Crystal & System & Theory & Pair binding energy (C(O)[4+] + Si(Hf)[0] ⇌ (C(O)–Si(Hf))[4+], positive if bound) [eV] & Pair binding energy (C(O)[3+] + Si(Hf)[0] ⇌ (C(O)–Si(Hf))[3+], positive if bound) [eV] & Pair binding energy (C(O)[2+] + Si(Hf)[0] ⇌ (C(O)–Si(Hf))[2+], positive if bound) [eV] & Pair binding energy (C(O)[2-] + Si(Hf)[0] ⇌ (C(O)–Si(Hf))[2-], positive if bound) [eV] \\
\hline
monoclinic hafnium dioxide & C(O)-Si(Hf) & PBE0 & 2.98 & 3.04 & 3.32 & 1.34 \\